First-principles data

When the reaction CH3CH(CH3)NCHCNC(CH3)CH3* + O* → CH3CH(CH3)NCHCNC(CH2)CH3* + OH* on Ni(111) is calculated with harmonic transition-state theory on optB88-vdW//rev-vdW-DF2 (remark: the same calculation in rev-vdW-DF2 missed its lab check on barriers), the log10 of the site-normalized forward rate constant in s⁻¹ at unit coverages, 200 °C is 4.5, the log10 of the site-normalized forward rate constant in s⁻¹ at unit coverages, 300 °C is 5.8, the log10 of the site-normalized forward rate constant in s⁻¹ at unit coverages, 400 °C is 6.8 and the log10 kb (s⁻¹ per site, unit coverages) at 300 °C is 9.4.